Simulation summary

rhombohedral BaMg2As2O8 (space group R-3, rhombohedral), neutral barium vacancy (V(Ba)), 52-atom cell by DFT-r2SCAN => mean outward shift of the defect site's first shell of neighbours 0.112 Å, largest shift of a host atom 0.189 Å